Mo3V2Nb4 (P-3m1, no. 164), (10-10) facet, 15.5 Å thin film / HISS / electron work function 3.97 eV
Ag3PO3 (R3c, no. 161) / r2SCAN+D4 / calculated E_gap 1.39 eV
double perovskite Ca3TeO6, arsenic replacing oxygen (AsO) (site 2 of 3), 1 in every 24 substituted / hybrid DFT (HSE06) / ΔE_sub 6.97 eV
Ag2MgBa3 (P4/mmm, no. 123), (110) facet, 5.7 Å thin film / hybrid DFT (HSE06) / density of states within about 0.2 eV of the Fermi energy 0.804 states/eV per atom